Simulation summary

Within r2SCAN, ZnSe:Li (F-43m, N_Li = 3.4×10²⁰ cm⁻³, 1.56% of Zn sites) (regular array of uncharged dopant atoms, r2SCAN-optimized cell of the undoped host, site point group -43m) (remark: not checked against measurements) is found to have a mean nearest-neighbor distance of Li of 2.473 Å, a displacement of Li from the lattice site of 0.00 Å and a mean nearest-neighbor distance of the replaced atom in the undoped host of 2.454 Å.

Within r2SCAN, ZnTe (F-43m) with a substitutional lithium concentration of 1.1×10²¹ cm⁻³ (6.25% of the zinc sublattice) (neutral impurity centers of point symmetry -43m, periodically repeated, lattice vectors from the r2SCAN+rVV10 pristine crystal) (remark: not checked against measurements) is found to have a mean nearest-neighbor distance of Li of 2.655 Å, a displacement of Li from the lattice site of 0.00 Å and a mean nearest-neighbor distance of the replaced atom in the undoped host of 2.633 Å.